Calculated properties

formula  symmetry  method  result
CdTlSb  Pnma  r²SCAN+rVV10  imaginary part of the interband dielectric function at 3 eV 24; imaginary part of the interband dielectric function at 5 eV 4.6
sulphotsumoite (Bi₃Te₂S)  -  r²SCAN+rVV10  imaginary part of the interband dielectric function at 0.5 eV 14; imaginary part of the interband dielectric function at 0.75 eV 12; imaginary part of the interband dielectric function at 1 eV 12; imaginary part of the interband dielectric function at 1.25 eV 11; imaginary part of the interband dielectric function at 1.5 eV 13; imaginary part of the interband dielectric function at 2 eV 24
Ca2ZnGa  Fm-3m  r2SCAN  imaginary part of the interband dielectric function at 0.5 eV 56; imaginary part of the interband dielectric function at 0.75 eV 20; imaginary part of the interband dielectric function at 1 eV 10; imaginary part of the interband dielectric function at 1.25 eV 10; imaginary part of the interband dielectric function at 1.5 eV 12; imaginary part of the interband dielectric function at 2 eV 12
LaPd₄CuGa₂  R3̄m  r2SCAN  imaginary part of the interband dielectric function at 0.5 eV 92; imaginary part of the interband dielectric function at 0.75 eV 61; imaginary part of the interband dielectric function at 1 eV 39; imaginary part of the interband dielectric function at 1.25 eV 33; imaginary part of the interband dielectric function at 1.5 eV 20; imaginary part of the interband dielectric function at 2 eV 11
La₃Ir₂Pt₂Si₄  Immm  r2SCAN  imaginary part of the interband dielectric function at 0.5 eV 50; imaginary part of the interband dielectric function at 0.75 eV 29; imaginary part of the interband dielectric function at 1 eV 33; imaginary part of the interband dielectric function at 1.25 eV 20; imaginary part of the interband dielectric function at 1.5 eV 17; imaginary part of the interband dielectric function at 2 eV 13
YAl  Cmcm  r2SCAN  imaginary part of the interband dielectric function at 3 eV 7.7; imaginary part of the interband dielectric function at 5 eV 10
V2CuGa  P4/mmm  r2SCAN  imaginary part of the interband dielectric function at 0.5 eV 40; imaginary part of the interband dielectric function at 0.75 eV 23; imaginary part of the interband dielectric function at 1 eV 18; imaginary part of the interband dielectric function at 1.25 eV 17; imaginary part of the interband dielectric function at 1.5 eV 18; imaginary part of the interband dielectric function at 2 eV 24
YMgPdPt  F4̄3m  r2SCAN  imaginary part of the interband dielectric function at 0.5 eV 84; imaginary part of the interband dielectric function at 0.75 eV 60; imaginary part of the interband dielectric function at 1 eV 24; imaginary part of the interband dielectric function at 1.25 eV 13; imaginary part of the interband dielectric function at 1.5 eV 7.5; imaginary part of the interband dielectric function at 2 eV 8.4
Zr₄RhPt  Cmmm  r2SCAN  imaginary part of the interband dielectric function at 0.5 eV 39; imaginary part of the interband dielectric function at 0.75 eV 41; imaginary part of the interband dielectric function at 1 eV 33; imaginary part of the interband dielectric function at 1.25 eV 36; imaginary part of the interband dielectric function at 1.5 eV 37; imaginary part of the interband dielectric function at 2 eV 27
LaSc₃Ga₄  Pmma  r2SCAN  imaginary part of the interband dielectric function at 3 eV 14; imaginary part of the interband dielectric function at 5 eV 8.0
Mg₃Pt₄Sn  I4/mmm  r2SCAN  imaginary part of the interband dielectric function at 0.5 eV 76; imaginary part of the interband dielectric function at 0.75 eV 36; imaginary part of the interband dielectric function at 1 eV 23; imaginary part of the interband dielectric function at 1.25 eV 17; imaginary part of the interband dielectric function at 1.5 eV 15; imaginary part of the interband dielectric function at 2 eV 14
Hf₄NbIn₃  P4/mmm  r2SCAN  imaginary part of the interband dielectric function at 0.5 eV 48; imaginary part of the interband dielectric function at 0.75 eV 46; imaginary part of the interband dielectric function at 1 eV 33; imaginary part of the interband dielectric function at 1.25 eV 30; imaginary part of the interband dielectric function at 1.5 eV 29; imaginary part of the interband dielectric function at 2 eV 23
CeTcMnSi₂  I4̄m2  r2SCAN  imaginary part of the interband dielectric function at 0.5 eV 42; imaginary part of the interband dielectric function at 0.75 eV 39; imaginary part of the interband dielectric function at 1 eV 41; imaginary part of the interband dielectric function at 1.25 eV 32; imaginary part of the interband dielectric function at 1.5 eV 25; imaginary part of the interband dielectric function at 2 eV 20
Mg₄In₂Bi  I4̄2d  r2SCAN  imaginary part of the interband dielectric function at 0.5 eV 149; imaginary part of the interband dielectric function at 0.75 eV 104; imaginary part of the interband dielectric function at 1 eV 61; imaginary part of the interband dielectric function at 1.25 eV 45; imaginary part of the interband dielectric function at 1.5 eV 35; imaginary part of the interband dielectric function at 2 eV 20
RhPdGaAl  P4mm  r2SCAN  imaginary part of the interband dielectric function at 0.5 eV 47; imaginary part of the interband dielectric function at 0.75 eV 27; imaginary part of the interband dielectric function at 1 eV 17; imaginary part of the interband dielectric function at 1.25 eV 13; imaginary part of the interband dielectric function at 1.5 eV 9.5; imaginary part of the interband dielectric function at 2 eV 8.4
Ca₂RuPt₃Ge₄  P4̄m2  r2SCAN  imaginary part of the interband dielectric function at 3 eV 8.7; imaginary part of the interband dielectric function at 5 eV 6.7
RhRuSe₄  P2₁/c  r2SCAN  imaginary part of the interband dielectric function at 3 eV 20; imaginary part of the interband dielectric function at 5 eV 11
SrAu₄Zn₆  P6̄m2  r2SCAN  imaginary part of the interband dielectric function at 3 eV 4.8; imaginary part of the interband dielectric function at 5 eV 5.1
Pd₂InSi  Pmmn  r2SCAN  imaginary part of the interband dielectric function at 3 eV 12; imaginary part of the interband dielectric function at 5 eV 6.8
Ca₂Au₃As  Fmmm  r2SCAN  imaginary part of the interband dielectric function at 3 eV 7.9; imaginary part of the interband dielectric function at 5 eV 6.1
SrPt2Al3  C2/m  r2SCAN  imaginary part of the interband dielectric function at 3 eV 6.0; imaginary part of the interband dielectric function at 5 eV 5.7
YHf₃Zr₂N₆  C2/m  r2SCAN  imaginary part of the interband dielectric function at 0.5 eV 64; imaginary part of the interband dielectric function at 0.75 eV 58; imaginary part of the interband dielectric function at 1 eV 54; imaginary part of the interband dielectric function at 1.25 eV 25; imaginary part of the interband dielectric function at 1.5 eV 12; imaginary part of the interband dielectric function at 2 eV 4.3
Ti₂N₂F  I4/mmm  r2SCAN  imaginary part of the interband dielectric function at 3 eV 2.6; imaginary part of the interband dielectric function at 5 eV 7.7
LaMg₂Sn  P4/mmm  r2SCAN  imaginary part of the interband dielectric function at 0.5 eV 24; imaginary part of the interband dielectric function at 0.75 eV 27; imaginary part of the interband dielectric function at 1 eV 25; imaginary part of the interband dielectric function at 1.25 eV 21; imaginary part of the interband dielectric function at 1.5 eV 20; imaginary part of the interband dielectric function at 2 eV 25